First-principles data

With hybrid DFT (HSE06), we obtain for CuGa2AsTe2 (I-4m2) a calculated smallest direct gap of 0.928 eV.
With DFT (PBEsol), we obtain for Cs2Y2S3Te (P3m1, No. 156) (-4.5% biaxial strain in the (0001) plane) a calculated smallest direct gap of 0.938 eV.
With CAM-B3LYP+SOC, we obtain for CdHg2ZnTe4 (R3m, No. 160) a calculated smallest direct gap of 2.365 eV.
With DFT-LDA, we obtain for YInN2 (I-42d, No. 122) (on the lattice of YGaN2) a calculated smallest direct gap of 2.343 eV.
Calculations on RbInO2 (R3m, No. 160) with r2SCAN0 yield a calculated smallest direct gap of 4.863 eV.
With hybrid DFT (HSE06), we obtain for LuScTa2O8 (C2, No. 5) a calculated smallest direct gap of 5.655 eV.
With DFT (r2SCAN), we obtain for CdMg4S4Se (I-4m2, No. 119) (-4.5% biaxial strain in the (110) plane, other dimensions held) a calculated smallest direct gap of 3.464 eV.
With DFT (PBEsol), we obtain for HfSn3O8 (Pmmm, No. 47) a calculated smallest direct gap of 1.570 eV.
With hybrid DFT (HSE06), we obtain for Y2ScAg3O6 (C2/m, No. 12) a calculated smallest direct gap of 3.740 eV.
Calculations on PtSeSO8 (Cm, No. 8) (+0.8% biaxial strain in the (010) plane) with DFT-LDA yield a calculated smallest direct gap of 1.829 eV.
Calculations on In5NP3As (Imm2, No. 44) with hybrid DFT (HSE06) yield a calculated smallest direct gap of 0.519 eV and a hole mass (harmonic mean over directions) of 0.121 m_e.
Calculations on YLuO2H2 (P-4m2, No. 115) (on the lattice of LaYO2H2) with DD-RSH-CAM yield a calculated smallest direct gap of 6.131 eV.
Experimentally, MgTe (zincblende, F-43m) has a band gap of 3.4 eV (direct, low temperature). With CAM-B3LYP, we obtain for MgTe (R-3m, No. 166) a calculated smallest direct gap of 5.561 eV.
In the lab, CdS (sphalerite, F-43m) shows a band gap of 2.42 eV (298 K). Calculations on CdS (P63mc, No. 186) with DFT (PBEsol) yield a calculated smallest direct gap of 1.020 eV.
Calculations on Ga4AlAs2Sb3 (Imm2, No. 44) with hybrid DFT (HSE06) yield a calculated smallest direct gap of 0.767 eV and a hole mass (harmonic mean over directions) of 0.119 m_e.
Experiment gives InP (F-43m) a band gap of 1.35 eV (300 K). Calculations on zinc-blende InP (F-43m) with hybrid DFT (HSE06) yield a calculated smallest direct gap of 1.368 eV.
Calculations on MgAl2O4 spinel (Fd-3m, No. 227) (-2.4% biaxial strain in the (111) plane, other dimensions held) with MS-B86bl yield a calculated smallest direct gap of 6.095 eV.
Calculations on Rb2HgBr3Cl (Cm, No. 8) (on the lattice of K2HgBr3Cl) with DFT (r2SCAN) yield a calculated smallest direct gap of 2.890 eV.
Calculations on Mg2CdN2 (I4/mmm) (on the lattice of Mg2ZnN2) with hybrid DFT (HSE06) (remark: doubtful) yield a calculated smallest direct gap of 0.693 eV.
With QSGW, we obtain for Mg2SSe (P-4m2) a calculated smallest direct gap of 5.144 eV.
With RS-DDH, we obtain for AlSnTe3 (P-31m) (+2% biaxial strain in the (0001) plane, other dimensions held) a calculated smallest direct gap of 1.082 eV.
With DFT (PBEsol), we obtain for ScAg3As2O8 (C2/m) (at 2 GPa) a calculated smallest direct gap of 0.989 eV.
Calculations on CdIn2SiO6 (R3, No. 146) (on the lattice of ZnIn2SiO6) with B3LYP yield a calculated smallest direct gap of 4.135 eV.
With hybrid DFT (HSE06), we obtain for Mg2HgZn2S5 (I-4m2) (at 1.5 GPa) a calculated smallest direct gap of 2.647 eV.